Simulation summary

Li4Mg4BiAs3 (#215) by DFT (PBEsol) => ne − no 0.000